DFT results

PBEsol on HSE06+D3(BJ) geometries gives a Se vacancy with added 2 F (charge 0; 1.3 Å into the monolayer WSe2 from the interface; nearest its centre are F at 1.0 Å, F at 1.4 Å and W at 2.6 Å) in a stack of a-HfO2-coated WSe2 monolayer (remark: atoms' shifts narrowly missed their lab check; one small model of the interface) a defect-induced initial-state Se 3d CLS of a single atom at 3.2 Å from the centre of the defect of 0.17 eV, a defect-induced initial-state Se 3d CLS of a single atom at 3.4 Å from the centre of the defect of 0.19 eV, an initial-state O 1s core-electron binding energy shift (ΔCEBE) induced by the defect on one atom lying 3.5 Å from its centre, the lower in value of 2 classes at that radius of -0.40 eV, a defect-induced initial-state O 1s binding-energy shift for one atom 3.5 Å from the defect center (higher-valued of 2 site types at that distance) of -0.23 eV, a defect-induced initial-state Se 3d CLS of a single atom at 3.5 Å from the centre of the defect of 0.20 eV and a defect-induced initial-state Se 3d CLS of a single atom at 3.6 Å from the centre of the defect of 0.21 eV.